Simulation summary

Q: What does RPBE ΔSCF on r²SCAN+rVV10 geometries give for a surface Mo atom (bonded to 10 Mo, and to Cl of the adsorbate; 1.2 Å below the adsorbate-free surface's top heavy atom) beside reacted BCl3 (split into BCl2 (on Mo and O) and Cl (on Mo)) on Mo(110), with half a layer of O in threefold hollows (2×1) (coverage 0.89 per nm²) (remark: its lab check passed, but had no case like this; other products may be lower)?
A: The Mo 3d5/2 core-level binding energy (CLBE, Fermi-level reference, aligned to one measured peak) is 227.63 eV and the molybdenum 3d5/2 core-electron binding energy shift (ΔCEBE) from the same level in the substrate is -0.26 eV.